## hydroxylated α-Al₂O₃(0001) (15.3 bridging OH/nm²), W atom (in Cl3W; bonded to 3 Cl, and to 3 O of the surface) of the adsorbed product of the step O-H* + O-WCl4* → (O)2WCl3* + HCl (earlier: WCl5 binds at O-H and loses Cl as HCl), surface coverage 0.73 nm⁻²
r²SCAN+rVV10 results
remark: the product may have lower forms
shortest W–Cl bond: 2.29 Å
W-Cl bond length (max): 2.46 Å
shortest W–O_surf bond distance: 1.82 Å
longest adsorbate–surface W–O bond: 2.19 Å
height h above the top non-H atom of the adsorbate-free slab: 1.2 Å

## bare Ti(0001), W atom (in Cl4W; bonded to 4 Cl, and to 5 Ti of the surface) of the adsorbed product of the step WCl5 → WCl4* + Cl*, coverage 0.84 per nm²
r²SCAN+rVV10 results
remark: the product may have lower forms
shortest W–Cl bond: 2.48 Å
W-Cl bond length (max): 2.50 Å
shortest W–Ti_surf bond distance: 2.32 Å
longest adsorbate–surface W–Ti bond: 3.24 Å
height h above the top non-H atom of the adsorbate-free slab: 1.7 Å